Task: estimate the r2SCAN on HSE06 geometries result for a vanadium atom occupying a Si lattice site paired with an As atom occupying a Si lattice site in 4H-silicon carbide (P63mc) (4H polytype, charge +1, spin 1/2, on the hexagonal site of Si and the quasi-cubic site of Si, about Cs symmetry, nucleus: C with 3 Si at 1.86 to 1.89 Å and 1 V at 1.94 Å, 1.94 Å from the atom with the most spin, mean of 2 alike) (remark: in a test radical the isotropic part was over 25% off the all-electron value).
Answer: ¹³C Fermi contact term a -16.8 MHz and ¹³C anisotropic hyperfine parameter b (A∥ = a + 2b) 1.02 MHz

Q: What does DD-PBE0 on HSE06 geometries give for the O_C-Mg_C complex in diamond (carbon) (charge -1, spin 1/2, about Cs symmetry, nucleus: C with 4 C at 1.48 to 1.55 Å, 1.48 Å from the atom with the most spin, mean of 2 alike)?
A: The ¹³C Fermi contact term a is -24.9 MHz, the ¹³C anisotropic hyperfine parameter b (A∥ = a + 2b) is 1.35 MHz and the N↑ − N↓ in the atom's Voronoi cell is 0.001 electrons.